Compound	Space group	Case	Functional	Surface energy [J/m²]	experiment
Ir3Sn7	Im-3m	(110) surface, ending in half a plane of Sn over Ir	r²SCAN	0.89	-
ZnAu2F8 (001)	P21/c	outermost layer F, subsurface F and Au	r²SCAN	0.40	-
hcp Co	P63/mmc	(10-11) surface, ending in Co over Co	r²SCAN	2.49	Co (β (HCP), P63/mmc): mean surface energy = 2.1 J/m²
Sc3IrC4	Immm	(100) surface, ending in Sc3IrC4 over Sc3IrC4	r²SCAN	2.26	-
MoB3 (10-11)	R-3m	outermost layer 2 B, subsurface Mo, 2 B and Mo	r²SCAN	2.77	-
chalcopyrite GaAlN2 (102)	-	outermost layer GaAlN2, subsurface GaAlN2	r²SCAN	2.28	-
double perovskite Sr2NiTeO6	C2/m	(20-1) surface, ending in half a plane of Ni over SrO2	r2SCAN+U	1.21	-
Sr5CaTe6 (131)	C2/m	outermost layer Sr5CaTe6, subsurface Sr5CaTe6	r2SCAN+rVV10	0.43	-
CoGe2 (201)	Cmce	outermost layer Ge, subsurface Co2Ge2	r²SCAN	1.21	-
CdZnS2 (001)	P-4m2	outermost layer half a layer of Cd, subsurface S	r²SCAN	0.74	-
wurtzite-derived Mg2SbN3 (110)	-	outermost layer MgSbN2, subsurface MgN	r²SCAN	1.76	-
SrGa2Sb2O7 (01-12)	R32	outermost layer half a layer of O, subsurface Sb	r²SCAN	0.79	-
β-CaP2O6 (001)	-	outermost layer O, subsurface PO2 and O	r²SCAN	0.54	-
La5Cu4As4O4Cl2 (001)	I4/mmm	outermost layer Cl, subsurface La	r²SCAN	0.23	-
V2Se3	P21/m	(10-1) surface, ending in Se over Se and VSe	r²SCAN	0.23	-
Na3Ca3AlP4	P63mc	(10-10) surface, ending in Ca over 2 Na	r²SCAN	0.55	-
švenekite (CaH4As2O8)	-	(010) face, outermost layer half a layer of H, subsurface H and O	r²SCAN	0.34	-
K2InCl5·H2O (210)	Pnma	outermost layer H, subsurface KClO	r²SCAN	0.12	-
PuS (10-11)	R-3m	outermost layer half a layer of S, subsurface Pu	r²SCAN	1.44	-
Ba2ZnAs2 (110)	Ibam	outermost layer Ba, subsurface As	r2SCAN+rVV10	0.62	-
Sn5Te6	R-3m	(01-12) surface, ending in half a plane of Sn over Sn, Te, Te, Te, Sn, Sn and Te	r2SCAN+rVV10	0.43	-
Zn2P2Se6 (0001)	R-3	outermost layer 3 Se, subsurface P	r2SCAN+rVV10	0.15	-
CaV3O8 (101)	C2/m	outermost layer O, subsurface O and 2 O	r2SCAN+U	0.49	-
ZrCu2P2 (10-11)	P-3m1	outermost layer Cu, subsurface P	r²SCAN	0.75	-